Calculated properties

Compound; Symmetry; Theory; Result
HfNi5P4; Immm; DFT (r2SCAN); "Hf 5d PDOS per atom integrated over occupied states 3.3; barycentre of the filled part of the Hf 5d band referenced to the Fermi energy -3.60 eV; Ni 3d PDOS per atom integrated over occupied states 8.8; barycentre of the filled part of the Ni 3d band referenced to the Fermi energy -2.42 eV; P 3p PDOS per atom integrated over occupied states 3.8; barycentre of the filled part of the P 3p band referenced to the Fermi energy -4.87 eV"
Y3CoGa3Sn2; P-62m; DFT (r2SCAN); "Ga 4p PDOS per atom integrated over occupied states 2.2; barycentre of the filled part of the Ga 4p band referenced to the Fermi energy -3.34 eV; Sn 5s PDOS per atom integrated over occupied states 1.3; barycentre of the filled part of the Sn 5s band referenced to the Fermi energy -7.81 eV; Sn 5p PDOS per atom integrated over occupied states 2.9; barycentre of the filled part of the Sn 5p band referenced to the Fermi energy -2.60 eV"